- Ti₄ZnBi (space group Cmmm): r2SCAN meta-GGA elastic constant (C11) 175 GPa, elastic constant (C12) 63.4 GPa, elastic constant (C13) 58.2 GPa, elastic constant (C22) 142 GPa, elastic constant (C23) 95.8 GPa, elastic constant (C33) 204 GPa
- ZrAg₅ (space group C2/m): r2SCAN meta-GGA states at the Fermi level per eV per atom of its element (Zr 4d) 1.35, states at the Fermi level per eV per atom of its element (Ag 4d) 0.051
- Ti₂VS₆ (space group P-1): r²SCAN+rVV10 site moments (V) 0.97 μB
- K2Sc2PaS6 (space group C2/m): r²SCAN+rVV10 energy above hull 19 meV/atom, cohesive energy 5.24 eV/atom, density 3.44 g/cm³, formation energy with spin-orbit coupling -2.005 eV/atom
- In₄I₄Br (space group C2/m): r²SCAN+rVV10 interband ε2 (0.5 eV) 14, interband ε2 (0.75 eV) 8.5, interband ε2 (1 eV) 2.5, interband ε2 (1.25 eV) 0.75, interband ε2 (1.5 eV) 0.28, interband ε2 (2 eV) 0.66
- Li₄Sr₃Ge₂N₆ (space group C2/m): r2SCAN meta-GGA field gradient Vzz (Li) 0.25 ×10²¹ V/m², field gradient's asymmetry (Li) 0.21, quadrupole coupling size (Li) 0.240 MHz, highest NQR line (Li) 0.121 MHz, field gradient Vzz (Ge) 10.2 ×10²¹ V/m², field gradient's asymmetry (Ge) 0.94
- Sr₃Zn₂Sn₇ (space group Cmmm): r2SCAN meta-GGA states at Fermi level with spin-orbit coupling 0.32 per eV per atom
- LaWO₄Cl (space group Pnma): r²SCAN shifted to the HSE06 gap refractive index at 589 nm (along a) 2.10, refractive index at 589 nm (along b) 2.05, refractive index at 589 nm (along c) 2.09
- Y3Au2Zn2Si4 (space group Immm): r2SCAN meta-GGA colour CIELAB (L*) 75, colour CIELAB (a*) 0.00, colour CIELAB (b*) 1, colour CIELAB (C*) 1
- Ca₂PtIn (space group P4/mmm): r2SCAN meta-GGA states at Fermi level with spin-orbit coupling 0.46 per eV per atom
- Fr₂CrSe₂ (space group Ibam): r²SCAN+rVV10 field gradient Vzz (Se) -6.01 ×10²¹ V/m², field gradient's asymmetry (Se) 0.75
- La₂Pt₄In₃Ge (space group P-4m2): r2SCAN meta-GGA interband ε2 (0.5 eV) 92, interband ε2 (0.75 eV) 51, interband ε2 (1 eV) 34, interband ε2 (1.25 eV) 22, interband ε2 (1.5 eV) 20, interband ε2 (2 eV) 13
- VMoB₂ (space group Pmc2₁): r2SCAN meta-GGA resistivity times mean free path along worst axis 11.5 ×10⁻¹⁶ Ω m²
- SrZnCr₂O₈ (space group R-3): r2SCAN meta-GGA electron density of states mass 13 m_e, effective density of conduction states at 300 K 1.2e+21 per cm³, distance to the next conduction band 0.04 eV, hole mass 4.2 m_e, hole density of states mass 13 m_e, effective density of valence states at 300 K 1.1e+21 per cm³
- MgMnO₂ (space group R-3m): r²SCAN+U shifted to the HSE06 gap refractive index at long wavelengths 1.89, electronic permittivity 3.56, refractive index at 589 nm 1.92, birefringence at long wavelengths 0.013, birefringence at 589 nm 0.016, Abbe number 38
- Zr₂W₄Al₃C₃ (space group C2/c): r2SCAN meta-GGA bulk modulus 204 GPa